Computed values

[r2SCAN+rVV10] α-cristobalite SiO2(101) with 4.9 single silanols per nm², reaction O-SiH2(NHtBu)* + H2O → O-SiH2(OH)* + tBuNH2 (co-reactant's ligand exchange; following O-H* + SiH2(NHtBu)2 → O-SiH2(NHtBu)* + tBuNH2; the grafted Si is bonded to one O of the surface), 1.63 nm² cell (remark: the saddle covers only part of the step): ZPE(TS) − ZPE(adsorbed state) = 0.00 eV, ZPE contribution to the saddle-point energy relative to the separated reactants = 0.10 eV
[r2SCAN+rVV10] otherwise H-covered Si(001)-2×1, reaction Si2H6(g) → SiH3* + SiH3* (dissociative adsorption) at the two atoms of one dimer (bare Ge and bare Ge), 2.36 nm² cell: ZPE(TS) − ZPE(adsorbed state) = -0.06 eV, ZPE contribution to the saddle-point energy relative to the separated reactants = -0.04 eV, change in zero-point energy on adsorption, before reaction = 0.03 eV, zero-point energy correction to the reaction energy from the separated reactants to the product = 0.04 eV
[r2SCAN+rVV10] Si(100)-(2×1), with one H on each dimer atom, etch step (*O)2(*SiH)SiF + HF(g) + H2O(g) → (*O)2SiF2 + *SiH2 + H2O(g) (HF breaking the Si-Si dimer bond, with H2O as the proton's relay; O inserted in two of its back bonds), 1.18 nm² cell: ΔE_ZPE for the barrier measured from the adsorbed state = -0.01 eV, change in zero-point energy from the separated reactants to the transition state = 0.16 eV, zero-point-energy correction to the reactant co-adsorption energy before reaction = 0.17 eV, ZPE correction to the reaction energy (separated reactants → separated products) = 0.04 eV